{"compound": "Zr5InSb2", "space_group": "I4/mcm", "system": "neutral In vacancy", "method": "r²SCAN+rVV10", "change in net spin moment caused by a single vacancy [Bohr magnetons]": 1.3}